compound & symmetry & theory & relative contribution of polar optical phonons to hole scattering in the pure crystal at 600 K [%] & p-type power factor anisotropy at 600 K (AMSET, best-axis peak over worst-axis value at the same doping) & peak thermoelectric power factor (PF) for holes along the most favorable axis calculated with AMSET at 600 K [μW/(cm K²)] & p-type conductivity at p = 10¹⁹ cm⁻³ and 600 K (AMSET) [S/cm] & hole mobility at p = 10¹⁹ cm⁻³ and 600 K (AMSET) [cm²/Vs] \\
\hline
LuZn3N3 & P63/mmc & AMSET without the carriers' screening of phonons (r2SCAN's bands fitted to HSE06's, with spin-orbit coupling) & 97 & 21.6 & 10.5 & 15 & 10 \\
LiCuIn2Te4 & I-4 & AMSET without the carriers' screening of phonons (r2SCAN's bands fitted to HSE06's, with spin-orbit coupling) & 93 & 1.1 & 16.9 & 53 & 33 \\